First-principles data

formula, space group, system, method, remark, workfunction [eV]
Ta2W3, R-3m, "(0001) surface, 13.9 Å film", r2SCAN+SOC, -, 4.0
MgSc3Au2, P4/mmm, "(101) surface, 13.0 Å film", r2SCAN, -, 3.7
(110) SrRh2SiGe surface, No. 129, 8.5 Å thin film, PBEsol, -, 3.7
(100) Y2CuTe surface, No. 63, 8.1 Å thin film, r2SCAN+SOC, -, 3.3
In2Se, P-3m1, "(10-10) surface, 10.5 Å film", PBEsol, -, 3.8
(110) PdNiZnIn surface, No. 216, 10.9 Å thin film, vdW-DF-cx, -, 4.7
ordered W0.4Mo0.6, -, "(110) film, ≈9 Å thick, Mo → Co substitution at the outermost Mo sites", r2SCAN, doubtful, 4.5
W6Ag, R-3, "(10-10) surface, 10.3 Å film", HISS, -, 4.9
(010) Hf5ZrRu6 surface, No. 65, 13.6 Å thin film, GAM, -, 4.1
(11-20) Mg4RhPd2Au surface, No. 166, 6.7 Å thin film, PBEsol, -, 4.2
MgHf4Zn5, P4/mmm, "(110) surface, 4.6 Å film", r2SCAN, -, 4.0
MgPd6Ga8, -, "(10-11) film, about 12 Å thick (on the ordered crystal's own axes), with In for the outermost Ga", HSEsol, -, 4.4
(11-20) Ba2RhNi2 surface, No. 166, 6.3 Å thin film, PBEsol, -, 2.6
(10-11) NiSn surface, No. 191, 11.4 Å thin film, r2SCAN, -, 4.7
Ti3Mo2Zn, -, "(101) film, slab thickness ca. 9 Å, Miller indices {310} in the underlying cubic lattice, Zr substitution at the outermost Ti positions", vdW-DF-cx, -, 2.8
(110) Mo3Ge2Si4 surface, No. 139, 9.1 Å thin film, PBEsol, -, 4.3